{"compound": "SiH₃CH₃* → CH₃* + SiH₃* step on the Si-terminated PtSi(011) surface, indexed with b < a < c", "method": "rev-vdW-DF2", "remark": "not checked against measurements", "reaction energy for separately adsorbed reactants and products [eV]": -1.41}
{"compound": "a-SiO₂ (4.1 OH/nm²)", "system": "reaction [C4H12NSi]* + Ru(chd)(CO)3 → [C4H12NSi]Ru(chd)(CO)2* + CO (Ru(chd)(CO)3 = tricarbonyl(1,3-cyclohexadiene)ruthenium) at a full inhibitor layer of bis(dimethylamino)dimethylsilane (bound by SiMe2(NMe2)2 + H* → SiC4H12N* + C2H7N; 2.1 per nm²), less one molecule per cell,, lateral cell area: 1.45 nm²", "method": "r²SCAN+rVV10", "remark": "not checked against measurements; one patch of a glass that a learned potential made; the reference layer relaxed to a lower form; the slab has a lower form", "ΔE_rxn (separated reactants → adsorbed products) [eV]": 0.57, "reaction energy to the fully separated products, referenced to the separated reactants [eV]": 0.75}
{"compound": "Ru(0001) (clean surface)", "system": "reaction Hf(MeCp)2Me(OMe) → C14H19HfO* + H* (by C-H scission; Hf(MeCp)2Me(OMe) = methoxo(methyl)bis(methylcyclopentadienyl)hafnium) at a full inhibitor layer of ethanol (bound by EtOH → C2H5O* + ½ H2; 5.7 per nm²), lateral cell area: 1.57 nm²", "method": "r²SCAN+rVV10", "remark": "not checked against measurements", "ΔE_rxn (separated reactants → adsorbed products) [eV]": 0.55}
{"compound": "a-Ta₂O₅ (4.7 OH/nm²)", "system": "reaction Ru(tmm)(CO)3 → Ru(tmm)(CO)2* + CO (Ru(tmm)(CO)3 = tricarbonyl(trimethylenemethane)ruthenium) at a full inhibitor layer of acetylacetone (enol) (bound by Hacac + OH* → C5H7O2* + H2O; 3.1 per nm²), lateral cell area: 1.27 nm²", "method": "optB88-vdW//r²SCAN+rVV10", "remark": "not checked against measurements; one patch of a glass that a learned potential made; the slab has a lower form", "ΔE_rxn (separated reactants → adsorbed products) [eV]": 0.59, "reaction energy to the fully separated products, referenced to the separated reactants [eV]": 0.68}
{"compound": "otherwise Cl-covered Si(001) with a (2×1) reconstruction", "system": "reaction H* + H* → H2(g) (recombinative desorption) at the two atoms of one dimer (Si-H and Si-H), 2.36 nm² slab cell", "method": "HSE06-D3(BJ)//r²SCAN+rVV10 with a ωB97M-V cluster correction", "remark": "not checked against measurements", "overall reaction energy, products separated [eV]": 2.35, "reaction energy, final state = products on the surface before desorption [eV]": 2.23, "energy of desorption of the gaseous product [eV]": 0.12}
{"compound": "Al₂O₃ glass", "system": "reaction Al-O + H2O → Al-OH + H-O of one molecule with one Al-O bond, single site chosen for a low-energy TS and product: bond length 1.83 Å, Al under attack bound to 5 O, departing O bound to 3 Al with angles of 118° and 148° to that bond", "method": "rev-vdW-DF2 on r²SCAN+rVV10 geometries", "remark": "the same calculation in r2SCAN+rVV10 missed its lab check on reaction energies; a learned potential made the glass; other bonds change too; the search is unsure in glasses with a metal; includes a lasting rearrangement of the glass", "energy of the product minus that of the free molecule plus the empty glass [eV]": -0.85}
{"compound": "the reaction Rh(C2H4)2(acac)* + H* → Rh(C2H4)2* + Hacac* on Rh(111)", "system": "Hacac: acetylacetone (enol), acac: acetylacetonate", "method": "r²SCAN+rVV10//rev-vdW-DF2", "remark": "this method puts whole depositions too far uphill; the slab's lower magnetic state isn't used", "reaction energy for separately adsorbed reactants and products [eV]": 0.20}
{"compound": "hydrogenated amorphous silicon (a-Si:H) containing 10% hydrogen (H₁₂Si₁₀₈ supercell)", "system": "reaction Si-Si + HF → Si-F + H-Si of one molecule with one Si-Si bond, lowest value found among bonds of this type", "method": "r²SCAN+rVV10", "remark": "this method missed its lab check on reaction energies; a learned potential made the glass; some cells of the glass have a lower form", "energy of the product minus that of the free molecule plus the empty glass [eV]": -2.29}
{"compound": "the reaction Ti(NH3)I4* → Ti(NH2)(HI)I3* on N/Ti-terminated TiN(100)", "method": "r²SCAN+rVV10//rev-vdW-DF2", "remark": "this method puts whole depositions too far uphill; a pose with a barely broken bond is lower", "reaction energy for separately adsorbed reactants and products [eV]": 2.42}
{"compound": "the reaction HCl* + O* → OH* + Cl* on Mo/Si-terminated tetragonal MoSi2(110)", "method": "RPBE//rev-vdW-DF2", "remark": "not checked against measurements", "reaction energy for separately adsorbed reactants and products [eV]": -0.82}
{"compound": "NbF₄(a) → NbF₃(a) + F(a) on the Si-terminated (101̄2) face of NbSi₂", "method": "optB88-vdW//rev-vdW-DF2", "remark": "this method puts whole depositions too far uphill; the surface itself rearranges", "reaction energy for separately adsorbed reactants and products [eV]": -0.20}
{"compound": "dissociation step *CHCHCH → *C₂H₂ + *CH on the (110) facet of IrAl terminated by both Al and Ir", "method": "optB88-vdW//rev-vdW-DF2", "remark": "not checked against measurements", "reaction energy for separately adsorbed reactants and products [eV]": 0.35}